Computed values

## platinum silicide in Pnma, orthorhombic, off-center H_Pt
PBEsol results
remark: not checked against measurements; the crystal distorts easily, so it may depend on the cell; may depend on the cell's size
E_f − E_f,min for H sites, Pt-rich limit bounded by zero native defect formation energy: 1.32 eV
E_f − E_f,min for H sites, Si-rich limit bounded by zero native defect formation energy: 0.00 eV
defect formation energy relative to the lowest-energy H site, with chemical potentials halfway between their extremes: 0.36 eV

## the gas-phase reaction CoCp(C2H4)2 → CoCp(C2H4) + C2H4
PBE0-D3(BJ) results
interatomic distance from cobalt to the carbon atom of the leaving ligand in the reactant: 2.006 angstrom
total Wiberg-Mayer bond index to the leaving ligand: 1.01
sum of Bader atomic charges over the leaving ligand in the reactant: -0.20 e
De (frozen fragment geometries): 142 kJ/mol